Calculated properties

formula & symmetry & functional & result \\
\hline
C$_{3}$H$_{12}$F$_{3}$N & Pnma & r2SCAN+rVV10 & E_above_hull 80 meV per atom; crystal binding energy relative to isolated atoms 3.79 eV/atom; ρ 1.33 g/cm^3 \\
La$_{6}$ZnGa$_{5}$ & Immm & DFT-r2SCAN & imaginary dielectric function ε$_{2}$ (interband only) at 0.5 eV 19; imaginary dielectric function ε$_{2}$ (interband only) at 0.75 eV 24; imaginary dielectric function ε$_{2}$ (interband only) at 1 eV 41; imaginary dielectric function ε$_{2}$ (interband only) at 1.25 eV 46; imaginary dielectric function ε$_{2}$ (interband only) at 1.5 eV 37; imaginary dielectric function ε$_{2}$ (interband only) at 2 eV 25 \\
Bi$_{6}$NpO$_{12}$ & R-3 & r2SCAN+U & mean atomic volume 16 Å3/atom \\
Ca3TeS2 & P-3m1 & r2SCAN+rVV10 & minimum Ca–S interatomic distance 2.88 Å; minimum Ca–Te interatomic distance 3.09 Å \\
CaB$_{3}$O$_{4}$(OH)$_{3}$·H$_{2}$O & P2$_{1}$ & DFT-r2SCAN & average Bader volume of Ca 12.0 Å3; average Bader volume of H 1.7 Å3; average Bader volume of B 1.3 Å3; average Bader volume of O 14.3 Å3 \\
LaYGeCl$_{2}$ & P3m1 & r2SCAN+rVV10 & average Bader volume of La 22.8 Å3; average Bader volume of Y 16.6 Å3; average Bader volume of Ge 35.2 Å3; average Bader volume of Cl 32.4 Å3 \\
ZrTa$_{2}$NbB$_{4}$ & Pmm2 & DFT-r2SCAN & imaginary dielectric function ε$_{2}$ (interband only) at 0.5 eV 32; imaginary dielectric function ε$_{2}$ (interband only) at 0.75 eV 28; imaginary dielectric function ε$_{2}$ (interband only) at 1 eV 30; imaginary dielectric function ε$_{2}$ (interband only) at 1.25 eV 31; imaginary dielectric function ε$_{2}$ (interband only) at 1.5 eV 28; imaginary dielectric function ε$_{2}$ (interband only) at 2 eV 18 \\
Ag$_{3}$(PF$_{6}$)Br$_{2}$ & C2/m & DFT-r2SCAN & electric field gradient (EFG) V$_{zz}$ at phosphorus nuclei -0.49 ×10²¹ V/m²; EFG asymmetry (P) 0.28; electric field gradient (EFG) V$_{zz}$ at bromine nuclei 15.5 ×10²¹ V/m²; EFG asymmetry (Br) 0.11; magnitude of C$_{Q}$(Br) 116 MHz; Br NQR frequency ν$_{NQR}$ (highest line) 58.0 MHz \\
Y$_{3}$C$_{2}$Bi & P6$_{3}$/mmc & DFT-r2SCAN & electric field gradient (EFG) V$_{zz}$ at carbon nuclei 0.30 ×10²¹ V/m²; EFG asymmetry (C) 0.00; electric field gradient (EFG) V$_{zz}$ at bismuth nuclei -110 ×10²¹ V/m²; EFG asymmetry (Bi) 0.00; magnitude of C$_{Q}$(Bi) 1125 MHz; Bi NQR frequency ν$_{NQR}$ (highest line) 188 MHz \\
C9H9N5O & P-1 & r2SCAN+rVV10 shifted to the HSE06 gap & theoretical onset–gap separation (E$_{onset}$ − E$_{gap}$) 0.09 eV; photon energy hν at the 10 per micron onset of direct absorption 3.00 eV; absorption coefficient at 589 nm from direct transitions 0.00 per μm; ideal solar cell efficiency for a 0.5 μm thick absorber with direct absorption only 11.4 % \\
SrMo$_{2}$(PO$_{4}$)$_{3}$ & P-1 & r2SCAN+U & C$_{44}$ 66.9 GPa; C$_{55}$ 61.7 GPa; C$_{66}$ 39.8 GPa; C$_{14}$ 9.9 GPa; C$_{15}$ 1.8 GPa; C$_{16}$ 5.4 GPa \\
CaCo$_{3}$(CO$_{3}$)$_{4}$ & P1 & r2SCAN+U & B/G 3.12; longitudinal speed of sound 6.81 km/s; transverse speed of sound 3.23 km/s; average speed of sound 3.63 km/s; Debye temperature 497 K; amorphous limit of the lattice thermal conductivity 1.6 W/mK \\
NiRhIr & Imm2 & DFT-r2SCAN & ω$_{p}$ 5.87 eV; square root of the mean-square Fermi velocity 3.69 ×10⁵ m/s; resistivity–mean free path product (ρλ) 5.71 ×10⁻¹⁶ Ω m²; minimum unscreened plasma frequency 5.33 eV; maximum Drude plasma frequency 6.44 eV; resistivity scaling figure of merit ρλ for the best axis 5.08 ×10⁻¹⁶ Ω m² \\
YFe$_{8}$Al$_{4}$ & I4/mmm & DFT-r2SCAN & imaginary dielectric function ε$_{2}$ (interband only) at 0.5 eV 88; imaginary dielectric function ε$_{2}$ (interband only) at 0.75 eV 63; imaginary dielectric function ε$_{2}$ (interband only) at 1 eV 52; imaginary dielectric function ε$_{2}$ (interband only) at 1.25 eV 42; imaginary dielectric function ε$_{2}$ (interband only) at 1.5 eV 32; imaginary dielectric function ε$_{2}$ (interband only) at 2 eV 18 \\
La$_{6}$Pd$_{2}$N & P2$_{1}$/c & DFT-r2SCAN & average Bader volume of La 29.2 Å3; average Bader volume of Pd 33.2 Å3; average Bader volume of N 15.1 Å3 \\
actinium chloride & P6$_{3}$/m & r2SCAN+rVV10 & bandgap pressure coefficient α$_{P}$ -11.6 meV/GPa; theoretical band gap volume deformation potential 0.36 eV; theoretical direct band gap deformation potential ∂E$_{g}$,dir/∂ln V 0.99 eV; bulk modulus under hydrostatic loading 30.9 GPa \\